compound; space group; system; method; result
BaAuZn2Ge; I4mm; -; r2SCAN; enthalpy of formation -0.51 eV/atom
HfGeO4; I41/amd; -; DD-RSH-CAM with spin-orbit coupling; theoretical E_gap 7.68 eV
Mg2ZnTe3(010); Cc; -; r2SCAN; IP 5.96 eV
TiCu2; Cmcm; compare: mixture; LDA against the same mixture relaxed again; LDA energy relative to the mixture of competing phases -5 meV/atom